DFT results

At the r2SCAN level, Mg4HfSn4GeF30 (P1) shows a K_0 of 25 GPa.
At the r2SCAN level, sodium orthoniobate (P4₁22, No. 91) shows a K_0 of 77 GPa.
According to r2SCAN, PaV₂Si₂C (I4/mmm, No. 139) has a K_0 of 152 GPa.
At the LDA level, alpha-quartz germanium oxide (P3₁21, No. 152) shows a K_0 of 41 GPa. Measurements on it find a bulk modulus of 39.1 GPa (quartz structure, isothermal, neutron diffraction compression).
According to r2SCAN, Be₈Hg₂Po₇Te₃ (P1, No. 1) has a K_0 of 49 GPa.
According to r2SCAN+U, Sn₈W₈O₃₃ (P1, No. 1) has a K_0 of 79 GPa.
At the r2SCAN level, K₂C₂O₄·H₂O (C2/c, No. 15) shows a K_0 of 27 GPa.
According to r2SCAN, Al2O3 (R-3) has a K_0 of 236 GPa. Experiment gives Al2O3 (phase not stated) a bulk modulus of 250 GPa.